Compound; Symmetry; Method; Result
C2Cr4GeSi; #187; r²SCAN; "Cr-3d N(EF) per eV per Cr atom 1.07; Ge-4s N(EF) per eV per Ge atom 0.013; Ge-4p N(EF) per eV per Ge atom 0.25; Si-3p N(EF) per eV per Si atom 0.095; C-2p N(EF) per eV per C atom 0.11"
Rh9SrY2; #166; r²SCAN; "4d-projected electron count per Y site in the occupied bands 2.0; normalized first moment of the occupied Y 4d projected density of states about EF -2.31 eV; 4d-projected electron count per Rh site in the occupied bands 8.3; normalized first moment of the occupied Rh 4d projected density of states about EF -2.48 eV"
Cl6Li2MgSr; #146; r2SCAN with spin–orbit coupling; "energy separation of the spin-split valence bands 0.00 meV; conduction-band spin splitting 0.00 meV"
MgPSSe2; #12; r2SCAN+rVV10 shifted to the HSE06 gap; "direct absorption onset at α = 1 μm⁻¹ 3.62 eV; calculated onset–gap separation (E_onset − E_gap) 0.48 eV; direct absorption onset at α = 10 μm⁻¹ 4.04 eV; absorption coefficient at 589 nm from direct transitions 0.00 per μm; limiting efficiency of a 0.5-micrometre-thick solar cell based on the direct absorption spectrum 1.2 %"
AuHf6Pt; #200; r²SCAN; "plasma frequency ωp 3.69 eV; rms Fermi velocity ⟨v_F²⟩^(1/2) 3.32 ×10⁵ m/s; figure of merit ρ0λ 13.7 ×10⁻¹⁶ Ω m²"
CSc8Se3Te3; #166; r²SCAN; "shear modulus 42.1 GPa; Young's modulus of elasticity 104 GPa; Poisson coefficient 0.23; theoretical density 4.71 g/cm3; bulk modulus B 64.3 GPa; A^U 0.41"
Ca4Sr5; #139; r²SCAN; theoretical density 2.19 g/cm3
BaCu2Zn; #160; r²SCAN; average volume per atom 22 Å^3/atom
C8H20N6O4S2; #2; r2SCAN+rVV10; "single-crystal elastic constant C45 1.8 GPa; single-crystal elastic constant C46 0.1 GPa; single-crystal elastic constant C56 1.0 GPa"
Ag3F14Hf2; #2; r²SCAN; "electron DOS mass mde 6.1 m_e; NC (300 K) 3.8e+20 cm⁻³; energy difference from the first conduction band to the next with the same spin 0.07 eV; hole effective mass 8.4 m_e; valence-band density-of-states effective mass 5.9 m_e; effective valence band density of states (300 K) 3.6e+20 cm⁻³"
Cl6PuRbTi; #15; r2SCAN+U+rVV10; "hole mass along the b-axis 18 m_e; a-axis hole mass mh,a 28 m_e"
C2Hf4InTl; #187; r²SCAN; "main component Vzz of the EFG tensor at C 0.21 ×10²¹ V/m²; ηQ(C) 0.00"
Ca2Pt2Bi; C2/c; r²SCAN; "shear modulus 27.1 GPa; Young's modulus of elasticity 72.5 GPa; Poisson coefficient 0.34; theoretical density 9.74 g/cm3; bulk modulus B 73.7 GPa; A^U 0.25"
AgRh4Zn5; #123; r²SCAN; "shear modulus 70.8 GPa; Young's modulus of elasticity 186 GPa; Poisson coefficient 0.31; theoretical density 10.2 g/cm3; bulk modulus B 168 GPa; A^U 0.78"
CrO6PtSn; #102; r²SCAN; "E_hull 46 meV/atom; cohesive energy 4.79 eV atom⁻¹; theoretical density 7.88 g/cm3; SOC-corrected formation energy -1.525 eV atom⁻¹"
Cu2PRb4Sb; #38; r2SCAN+rVV10 shifted to the HSE06 gap; "na(589 nm) 3.13; RI at 589 nm (along b) 2.57; index of refraction for c-polarized light (589 nm) 2.99"
O4SrTe; #88; r2SCAN shifted to the HSE06 gap; "ordinary-ray index of refraction at a wavelength of 589 nm 1.87; index of refraction for c-polarized light (589 nm) 1.84"
Fe6Sn6Y; #191; r²SCAN; "mean Bader effective charge QB of Y 1.52 e; mean Bader effective charge QB of Fe 0.01 e; mean Bader effective charge QB of Sn -0.26 e"
Zr2CuSi4; Cmcm; r²SCAN; "Zr-4d N(EF) per eV per Zr atom 0.49; Cu-3d N(EF) per eV per Cu atom 0.10; Si-3p N(EF) per eV per Si atom 0.16"
Hf4Ru5Sc; #123; r²SCAN; "3d-projected electron count per Sc site in the occupied bands 1.8; normalized first moment of the occupied Sc 3d projected density of states about EF -1.97 eV; 5d-projected electron count per Hf site in the occupied bands 2.8; normalized first moment of the occupied Hf 5d projected density of states about EF -2.78 eV; 4d-projected electron count per Ru site in the occupied bands 7.4; normalized first moment of the occupied Ru 4d projected density of states about EF -2.44 eV"
Pd2SrY; #123; r²SCAN; "bandwidth of hyperbolic dispersion 0.00 eV; interband ε2 averaged over 800–2500 nm 19"
Ba2LaPaS6; #14; r2SCAN+rVV10; average volume per atom 29 Å^3/atom
AuCuMgRh; #47; r²SCAN; E_f -0.3 eV atom⁻¹
H2KO6P2V; #36; r2SCAN+U; "effective valence band density of states (300 K) 1.5e+20 cm⁻³; valence-band separation Ev1 − Ev2 within the VBM spin channel 0.00 eV; energy offset to the valence-band maximum of the other spin channel 1.64 eV"